DFT-PBEsol gives the band of the bend of OH bonded to Hf and Si (the lower in wavenumber of 2 such; one mode per cell) at the reacting site before the step Hf-O-H* + AlMe3 → Hf-O-AlMe2* + CH4 (earlier: HfCl4 binds at O-H and loses Cl as HCl, then H2O replaces the grafted group's Cl with OH, releasing HCl (three times)) on SiO2(101) (α-cristobalite, 4.9 single silanols/nm²) (1.6 nm² cell) (remark: not checked against measurements; less sure, as it couples to atoms that were held) an infrared band strength per cell for out-of-plane polarisation of 22 km/mol.

DFT-PBEsol predicts that the band of the scissor of SiH2 bonded to two O (one mode per cell) at the reacting site after the step O-H* + O-SiH2(NEt2)* → (O)2SiH2* + HNEt2 (earlier: SiH2(NEt2)2 binds at O-H and loses NEt2 as HNEt2) on amorphous InGaZnO4 with 6.9 OH/nm² (1.2 nm² cell) (remark: not checked against measurements; one small patch, and a learned potential made the glass; the product may have lower forms; rough, from few k-points) has an in-plane IR intensity per cell (x + y) of 180 km/mol.

rev-vdW-DF2 gives the band of the symmetric As-H stretch of AsH2 bonded to Ge (mixed with the Si-H stretch of SiH bonded to three Si; one mode per cell) at the reacting site after the step AsH3(g) → AsH2* + H* (at two bonded surface atoms (bare Ge and bare Ge)) on otherwise H-covered Si(110) (1.3 nm² cell) (remark: not checked against measurements; the product may have lower forms) an infrared band strength per cell for out-of-plane polarisation of 1.4 km/mol.